Simulation summary

Calculations on the reaction Al(iBu)3 → AlC8H18* + C4H9* (Al(iBu)3 = triisobutylaluminium) on amorphous SiO2 surface bearing 4.1 OH groups per nm² (surface cell area 1.45 nm², p = 10 Pa) with transition-state theory on HSE06-D3(BJ)//r2SCAN+rVV10 (remark: r2SCAN+rVV10 missed its lab check on sticking probabilities; one patch of a glass that a learned potential made; the product can fall back, so it assumes a further step that takes 1 s; the slab has a lower form; with estimated vibrations) yield a base-10 logarithm of the per-site net rate in s⁻¹ at 150 °C, assuming no competing reactions of -2.5, a base-10 logarithm of the per-site net rate in s⁻¹ at 250 °C, assuming no competing reactions of -0.9, a base-10 logarithm of the per-site net rate in s⁻¹ at 350 °C, assuming no competing reactions of -1.4 and a base-10 logarithm of the per-site net rate in s⁻¹ at 450 °C, assuming no competing reactions of -2.4.